We ran PBE on In3AlGa2P3As3 [P31c, no. 159] and found that its arithmetic mean of the Voigt and Reuss shear moduli is 31.45 GPa, its E_Hill is 79.55 GPa, its highest Γ-point phonon frequency of the simulation cell is 352.6 1/cm and its energy relative to the P31m ordering with 67% unlike pairs is -0.069 meV/atom.